Mg2PtPd in Cmmm
functional: PET-OMAD-S (machine-learned potential)
heat of formation: -0.8 eV atom⁻¹

Sc₂GeTe in P6₃/mmc
functional: MACE-MPA-0 (machine-learned potential)
heat of formation: -1.1 eV atom⁻¹

SnPtS₂Se₂ in C2/m
functional: PET-OMat-S+D3(BJ) (machine-learned potential)
remark: doubtful: it relaxed to a cell whose proportions differ from the given one's by over 8%
heat of formation: -0.5 eV atom⁻¹

CsIO3 in Pmn21
functional: PBEsol+D3(BJ)
remark: doubtful: it includes the strain energy of another functional's geometry
heat of formation: -1.1 eV atom⁻¹
observed: CsIO3 (phase not stated): formation enthalpy = -526.3 kJ/mol, or -1.091 eV/atom (298 K)